Calculated properties

With DFT-r2SCAN, we obtain for tetragonal Sc2HfInC in P4/mmm a lattice constant a of 4.530 Å and a unit-cell parameter c of 4.505 Å.
With DFT-PBEsol, we obtain for the (001) surface of Hf2N in Pnnm (4.8 Å film) a density of states N(E) averaged over approximately E_F ± 0.2 eV of 0.848 states/eV per atom.
With DFT-PBEsol, we obtain for the tetragonal GaAl4As3Sb2 (100) surface in I-4m2 (4.2 Å slab) an ionisation energy of 5.13 eV.
With r2SCAN+rVV10, we obtain for Mn_Sc in cubic YScPt2 in Fm-3m (on 1 of 8 sublattice sites) a density of states N(E) averaged over approximately E_F ± 0.4 eV of 0.515 states/eV per atom, a spin polarisation of the electronic states near the Fermi level of -1.62 %, a total spin magnetic moment of the cell of 4.807 μB and a maximum spin magnetic moment on a single atom of 4.545 μB.
Calculations on tetragonal Sc12ZrIn3 in P4/mmm with r2SCAN+D3(BJ)-ATM yield a density of states N(E) averaged over approximately E_F ± 0.4 eV of 1.327 states/eV per atom.
With DFT-HSE06, we obtain for a (10-10) film of Hf2Mn3Fe (about 12 Å thick (on the ordered crystal's own axes)) a net spin moment of 1.72 μB/atom.
With DFT-HSE06, we obtain for Zr_Sc (5-fold site) in monoclinic Sc8Ru2Al in Cm (on 1 of 24 sublattice sites) a ΔE_sub of 0.57 eV.
Calculations on orthorhombic Sr2TiNbB8 in Immm with PET-OMat-S (machine-learned potential) yield a cell volume per atom of 11.1 A^3/atom.
Calculations on monoclinic In2Ga3AlP4Sb2 in Cm with DFT-r2SCAN yield a formation energy of -0.32 eV per atom.
With r2SCAN+SOC, we obtain for a neutral Pt-on-Mo antisite (site 3 of 5) in WMo5Ir4Pt2 in Pmm2 (48-atom cell) a density of states N(E) averaged over approximately E_F ± 0.4 eV of 0.592 states/eV per atom.
Calculations on the cubic silver astatide (110) surface in F-43m (9.4 Å slab) with HLE17 yield an EA of 4.79 eV.
With DFT-r2SCAN, we obtain for Ca_Lu in monoclinic LuO2 in C2/m (on 1 of 8 sublattice sites) a lattice constant a of 6.732 Å, a b lattice parameter of 3.585 Å, a unit-cell parameter c of 6.136 Å, an average distance from the dopant site to its 7 nearest neighbors of 2.376 Å and a ΔV/V (per-atom volumes) of 1.468 %.
Calculations on tetragonal Ru2AuAl3 in P4/mmm with DFT-PBEsol yield a lowest optical-branch frequency at the BZ center (negative for an imaginary mode) of 78.65 1/cm.
With DFT-r2SCAN, we obtain for Na substituting for V in A15 V3Pd in Pm-3n (1 in 24) a ΔE_sub of 2.83 eV.
Calculations on a neutral Pt-on-Pd antisite in MgPt4Pd4 in I4/mmm (27-atom cell, from the pure elements) with PET-OMAD-S (machine-learned potential) yield a formation energy of -0.04 eV.
Calculations on the tetragonal MoRh4Pt4 (100) surface in I4/mmm (4.1 Å slab) with DFT-HSE06 yield a calculated VBM–CBM gap of 0.00 eV.
With LDA (VWN), we obtain for a 2D form of monoclinic ZrTiS2Se2 in P2/m (1L) a density of states N(E) averaged over approximately E_F ± 0.2 eV of 0.136 states/eV per atom.
With DFT-PBEsol, we obtain for the monoclinic La2YCu3O6 (110) surface in C2/m (7.2 Å slab) an EA of 1.71 eV.
Calculations on the rhombohedral RhPt4 (0001) surface in R-3m (11.2 Å slab) with SOGGA yield an electron work function of 5.65 eV.
Calculations on the orthorhombic V3Mo (110) surface in Cmcm (14.6 Å slab) with HSEsol yield a density of states N(E) averaged over approximately E_F ± 0.2 eV of 0.903 states/eV per atom.
With DFT-r2SCAN, we obtain for the tetragonal TaPd2Cu (100) surface in I4/mmm (3.8 Å slab) a mean nearest-neighbour distance of 2.631 Å, a slab thickness between the outermost nuclei of 2.161 Å and a minimum distance between any two atoms of 2.609 Å.
Calculations on cubic MnRhCoSi in F-43m with MACE-MPA-0 (machine-learned potential) (remark: without LO-TO splitting) yield a highest phonon wavenumber at q = 0 (without LO–TO splitting) of 291 1/cm.
With DFT-HSE06, we obtain for the rhombohedral HfPd4Al3 (11-20) surface in R-3m (11.0 Å slab) an electron work function of 4.46 eV.
With r2SCAN+rVV10, we obtain for Ti substituting for In in In2Ga2PAs3 in Amm2 (1 in 8) a calculated width of the largest electronic gap close to E_F of 0.313 eV and a calculated E_gap (HOMO-LUMO) of 0.313 eV.
With DFT-HSE06, we obtain for a (101) thin film of RhAuIn4 (≈7-Å-thick layer, film plane {111} in the underlying cubic frame, outermost In exchanged for Tl) (remark: doubtful) a density of states N(E) averaged over approximately E_F ± 0.2 eV of 0.422 states/eV per atom.
With PET-MAD-S 1.6 (machine-learned potential), we obtain for Ag_Cu in tetragonal CuSn2S4 in I4_1/amd (on 1 of 4 sublattice sites) a ΔE_sub of 0.40 eV.
With DFT-HSE06, we obtain for Cd substituting for Al in Fr2AlSb2 in C2/c (1 in 6) (remark: doubtful: the average over energy may be far from the value at the Fermi level itself, and can even change the other way) a density of states N(E) averaged over approximately E_F ± 0.4 eV of 0.537 states/eV per atom.
With r2SCAN+rVV10, we obtain for In substituting for S (site 1 of 3) in HfS3 in P21/m (8.33% In) a calculated E_gap (HOMO-LUMO) of 0.000 eV.
With DFT-PBEsol, we obtain for orthorhombic Fe3Co2Pt4Ni in Pmm2 a density of states N(E) averaged over approximately E_F ± 0.4 eV of 0.964 states/eV per atom, a spin polarisation of the electronic states near the Fermi level of -44.95 % and a maximum spin magnetic moment on a single atom of 2.894 μB.
Calculations on the monoclinic ZrSnO4 (001) surface in C2/c (7.6 Å slab) with DFT-r2SCAN yield an EA of 3.67 eV.
With r2SCAN+SOC, we obtain for the hexagonal HfPtAl (10-10) surface in P-62m (18.4 Å slab) a density of states N(E) averaged over approximately E_F ± 0.2 eV of 0.437 states/eV per atom.
With DFT-PBEsol, we obtain for the (100) surface of Ti3MoC4 in I4/mmm (10.7 Å film) a density of states N(E) averaged over approximately E_F ± 0.2 eV of 0.313 states/eV per atom.